Crystal  Space group  Case  expt.  Theory  Remark  Result
tetragonal Ir8Pt  I4/mmm, No. 139  -  -  DFT (PBEsol)  -  lowest zone-centre optic mode frequency (negative when imaginary) 119.8 cm-1
wurtzite AlN  P63mc  -  -  GLLB-SC  -  m_e* 0.32 m₀
MoNi3  R-3m  -  -  r2SCAN+rVV10  -  density of states within about 0.2 eV of the Fermi energy 1.258 states/eV per atom; ⟨v_F⟩ 3.094 10⁵ m/s; DOS spin polarization near E_F -49.93 %; maximum spin magnetic moment on a single atom 0.707 μ_B
triclinic Zn2HgS3  P1, No. 1  -  -  DFT (PBEsol)  -  formation energy -0.47 eV atom⁻¹
tetragonal ZrSiS4  I4_1/amd, No. 141  -  -  SevenNet-0 (machine-learned potential)  -  average volume per atom 21.7 Å3/atom
PdFe4  C2/m  -  -  DFT (r2SCAN)  -  average volume per atom 12.6 Å3/atom
rhombohedral Al2B2N3As  R3m, No. 160  in the unit cell of Ga2B2N3As  -  TASK  -  density of states within about 0.2 eV of the Fermi energy 0.043 states/eV per atom
tetragonal Rh8Fe  I4/mmm, No. 139  -  -  DFT (PBEsol)  -  net magnetic moment μ 0.18 μ_B/atom
monoclinic RuAg3Cu4  P2/m, No. 10  -  -  SevenNet-0 (machine-learned potential)  -  bulk modulus K 121 GPa
monoclinic C7H12Cl6N6O6  C2, No. 5  at 3 GPa  -  vdW-DF-cx  -  calculated E_g^dir 3.486 eV
monoclinic Li2MnZrSe4  P2/m, No. 10  FM ordering  -  DFT (r2SCAN)  -  lattice parameter along the a axis 6.676 angstrom; lattice constant b 3.848 angstrom; unit-cell edge length c 6.749 angstrom; density 4.830 g/cm^3; average nearest-neighbor distance 2.704 angstrom; conventional unit cell angle β 109.3 deg
AgCeCu2  P63/mmc  -  -  DFT (PBEsol)  doubtful: the average over energy may be far from the value at the Fermi level itself, and can even change the other way  density of states within about 0.2 eV of the Fermi energy 2.026 states/eV per atom
orthorhombic Rh4Pt3  Imm2, No. 44  -  -  DFT (PBEsol)  -  formation energy -0.01 eV atom⁻¹
tetragonal LuScCu2O2Se2  P4mm, No. 99  uniaxial strain ∥ [110]: -4.5%  -  hybrid DFT (HSE06)  -  calculated energy gap 2.29 eV
tetragonal Mn2FeGa3  P4/mmm, No. 123  -  -  DFT (PBEsol)  -  density of states within about 0.4 eV of the Fermi energy 0.686 states/eV per atom; DOS spin polarization near E_F -35.19 %; maximum spin magnetic moment on a single atom 2.400 μ_B
monoclinic Au2GeO3  Cc, No. 9  -  -  DFT (r2SCAN)  -  m_e* 0.58 m₀
orthorhombic CrRuP  Pnma, No. 62  -  -  LMBJ  -  maximum spin magnetic moment on a single atom 2.711 μ_B
MoSi2-type Ti2Pd  I4/mmm, No. 139  [100], [001] shear strain component = +1.5%  -  PET-OMAD-S (machine-learned potential)  -  strain energy per atom 0.964 meV per atom; shearing stress 1.306 GPa
Sn6S5  C2/m  -  -  DFT (PBEsol)  -  density of states within about 0.4 eV of the Fermi energy 0.307 states/eV per atom
rhombohedral NaLiGeTeO6  R3, No. 146  -1% equibiaxial strain in (0001)  -  hybrid DFT (HSE06)  -  average volume per atom 11.6 Å3/atom
tetragonal Pd7In  I4/mmm, No. 139  under uniaxial strain of -4.5% in the [001] direction, other dimensions fixed  -  WC  -  density of states within about 0.2 eV of the Fermi energy 1.210 states/eV per atom
Ti2Co3Al3  P4mm  -  -  MACE-MPA-0 (machine-learned potential)  -  lowest zone-centre optic mode frequency (negative when imaginary) 143.3 cm-1
tetragonal KLiSe  P4/nmm, No. 129  -  -  hybrid DFT (HSE06)  doubtful  harmonic mean of the directional hole effective masses 1.004 m₀
tetragonal Fe5B2Si  I4/mcm, No. 140  -  -  SevenNet-l3i5 (machine-learned potential)  -  formation energy -0.43 eV atom⁻¹
tetragonal Fe2PbSi  P4/mmm, No. 123  -  -  DFT (r2SCAN)  doubtful  average volume per atom 15.8 Å3/atom
orthorhombic V2TiReS8  Pmm2, No. 25  -  -  PBEsol+SOC  -  net magnetic moment μ 0.09 μ_B/atom
tetragonal ScAu2O4  I4_1/a, No. 88  -  -  hybrid DFT (HSE06)  -  calculated energy gap 0.00 eV
rhombohedral Ga6AlSb6As  R3m, No. 160  at 2 GPa  -  PET-MAD-S 1.6 (machine-learned potential)  -  average volume per atom 27.1 Å3/atom
monoclinic BaCaMn4As4  Pm, No. 6  +2% equibiaxial strain in (001)  -  DFT (PBEsol)  -  average volume per atom 19.4 Å3/atom
tetragonal Ca3Cu2O4Cl2  I4/mmm, No. 139  -  a = 3.863 Å (powder)  DFT (r2SCAN)  -  lattice parameter along the a axis 3.847 angstrom; unit-cell edge length c 21.44 angstrom; density 4.000 g/cm^3; average nearest-neighbor distance 2.235 angstrom; shortest O–neighbor distance in the first coordination shell 1.925 angstrom; largest O–ligand distance in the first coordination shell 1.925 angstrom
orthorhombic dicobalt germanide (Co2Ge)  Pnma, No. 62  uniaxial strain ∥ [010]: +1.6%  -  DFT (PBEsol)  -  average volume per atom 11.2 Å3/atom
hexagonal Zr2Pt2GaAl  P-6m2, No. 187  [1-100], [0001] shear strain component = +2.25%  -  DFT (r2SCAN)  -  density of states within about 0.2 eV of the Fermi energy 0.573 states/eV per atom; strain energy per atom 1.438 meV per atom; shearing stress 1.165 GPa